Calculated properties

- TaPt2 (Cmcm): isotropic Eliashberg theory in r2SCAN Tc obtained from the isotropic Eliashberg equations with the r²SCAN functional 0.2 K